Within r²SCAN+rVV10, In2AgLiSe4 in I-4, tetragonal is found to have a bulk modulus B of 43 GPa.

Ba2GaGeAs in P21/m was studied in HSE06, where its computed minimum direct band gap equals 0.51 eV, its computed band gap with SOC equals 0.26 eV and its computed direct gap Eg,dir with spin-orbit coupling included equals 0.52 eV.

Within r²SCAN, La6Zn3Al in P21/m is found to have an aluminum electric field gradient (Vzz) of -0.78 ×10²¹ V/m², an EFG asymmetry parameter η at the Al site of 0.99, a size of the Al NMR quadrupolar coupling CQ of 2.77 MHz and a highest pure quadrupole resonance frequency of aluminum of 0.734 MHz.

Within HSE06, GdBN2 in R-3c, rhombohedral is found to have a computed electronic band gap of 3.4 eV.